Computed values

At the CCSD(T)//ωB97X-D3(BJ) level, the gas-phase dissociative electron attachment e⁻ + AlMe2(NHMe) → AlMe2⁻ + NHMe (remark: not checked against measurements) shows an E_th (thermochemical, 0 K) of 3.42 eV. According to ωB97M-V//ωB97X-D3(BJ), the gas-phase dissociative ionization e⁻ + Co(MeCp)(CO) → Co(CO) + MeCp⁺ + 2 e⁻ (remark: not checked against measurements; spin-contaminated; a ground state's spin is unsure) has an E_th (thermochemical, 0 K) of 11.74 eV.